[PBEsol] Ca-Si co-doped h-BN-like Al0.67Sc0.33N (4.17% Ca, 4.17% Si of cation sites), constrained to be planar, stress-free, Al28Sc16Si2Ca2N48 SQS supercell, one configuration (remark: not checked against measurements): total energy difference with respect to the wurtzite phase = 51.3 meV per formula unit
[PBEsol] In-doped layered hexagonal Al0.67Sc0.33N (8.33% of cation sites, layers held flat), stress-free, Al28Sc16In4N48 SQS supercell, one configuration (remark: not checked against measurements): total energy difference with respect to the wurtzite phase = 66.6 meV per formula unit